{"compound": "rhombohedral Lu₈O₈H₇F", "space_group": "R3m, No. 160", "system": "at p = 5 GPa", "method": "HSE06", "lattice constant a [angstrom]": 7.308, "lattice parameter c [angstrom]": 17.91, "mass per unit volume [g/cm^3]": 9.345, "mean nearest-neighbour distance [angstrom]": 2.179, "min. H–1NN distance [angstrom]": 2.194, "longest H–X distance (X = first-shell neighbor) [angstrom]": 2.605}
{"compound": "rhombohedral Al₆N₅As", "space_group": "R3, No. 146", "system": "ε_biax = +0.5% in the (0001) plane", "method": "HSE06", "lattice constant a [angstrom]": 5.657, "lattice parameter c [angstrom]": 15.62, "mass per unit volume [g/cm^3]": 3.531, "mean nearest-neighbour distance [angstrom]": 1.946, "min. As–1NN distance [angstrom]": 2.284, "longest As–X distance (X = first-shell neighbor) [angstrom]": 2.297}
{"compound": "tetragonal Ta₂Nb₅", "space_group": "I4/mmm, No. 139", "system": "ε_biax = +2% in the (001) plane", "method": "r²SCAN", "lattice constant a [angstrom]": 3.367, "lattice parameter c [angstrom]": 22.64, "mass per unit volume [g/cm^3]": 10.69, "mean nearest-neighbour distance [angstrom]": 2.875, "min. Nb–1NN distance [angstrom]": 2.873, "longest Nb–X distance (X = first-shell neighbor) [angstrom]": 2.880}
{"compound": "Ti5In4Ga", "space_group": "P4/mmm", "method": "r²SCAN", "lattice constant a [angstrom]": 2.945, "lattice parameter c [angstrom]": 21.05, "mass per unit volume [g/cm^3]": 6.987, "mean nearest-neighbour distance [angstrom]": 2.893, "min. Ti–1NN distance [angstrom]": 2.772, "longest Ti–X distance (X = first-shell neighbor) [angstrom]": 3.036}
{"compound": "Hf3NbRh12", "space_group": "Im-3m", "system": "at 6 GPa", "method": "r²SCAN", "lattice constant a [angstrom]": 7.744, "mass per unit volume [g/cm^3]": 13.32, "mean nearest-neighbour distance [angstrom]": 2.724, "min. Rh–1NN distance [angstrom]": 2.720, "longest Rh–X distance (X = first-shell neighbor) [angstrom]": 2.755, "relative change in volume ΔV/V0 [%]": -2.253}
{"compound": "monoclinic HfZr₂S₃Se₃", "space_group": "Cm, No. 8", "system": "ε_biax = -0.8% in the (001) plane", "method": "r²SCAN+D3(BJ)", "lattice constant a [angstrom]": 19.13, "unit-cell parameter b [angstrom]": 3.686, "lattice parameter c [angstrom]": 6.039, "mass per unit volume [g/cm^3]": 5.414, "mean nearest-neighbour distance [angstrom]": 2.582, "min. Zr–1NN distance [angstrom]": 2.553}
{"compound": "monoclinic CoCu₁₁", "space_group": "C2/m, No. 12", "system": "ε_biax = +3% in the (010) plane", "method": "r²SCAN", "lattice constant a [angstrom]": 8.648, "unit-cell parameter b [angstrom]": 7.449, "lattice parameter c [angstrom]": 4.509, "mass per unit volume [g/cm^3]": 8.809, "mean nearest-neighbour distance [angstrom]": 2.482, "min. Co–1NN distance [angstrom]": 2.484}
{"compound": "tetragonal PtPd₃Ni₄", "space_group": "I4/mmm, No. 139", "system": "ε_biax = -1.5% in the (001) plane", "method": "PBEsol", "lattice constant a [angstrom]": 3.714, "lattice parameter c [angstrom]": 14.52, "mass per unit volume [g/cm^3]": 12.42, "mean nearest-neighbour distance [angstrom]": 2.595, "min. Pd–1NN distance [angstrom]": 2.594, "longest Pd–X distance (X = first-shell neighbor) [angstrom]": 2.626}